WMoS2Te2 (space group #6) was studied in HSE06+D3(BJ), where its strong optical absorption onset E_onset at 10 μm⁻¹ equals 1.929 eV, its reflectivity at 589 nm equals 40.52 %, its real part of the complex refractive index at 589 nm equals 4.316, its absorption index k at 589 nm equals 0.874, its real part of the complex refractive index at 193 nm equals 2.213 and its absorption index k at 193 nm equals 2.343.